Computed values

| Crystal | Space group | Functional | Remark | Result |
|---|---|---|---|---|
| tetragonal O$_{4}$SeTeTh$_{3}$ | I4mm | r2SCAN | - | density 9.39 g/cm³; energy above competing phases 18 meV/atom; cohesive energy 7.20 eV/atom |
| trigonal C$_{2}$N$_{2}$NiZn | P3m1 | r2SCAN | the magnetic order is undecided | largest atomic moment 0.77 μB; magnetisation 0.00 T; size of the spin polarisation at Fermi level 0.0 %; lead of parallel spins over the best other order -3 meV per magnetic atom |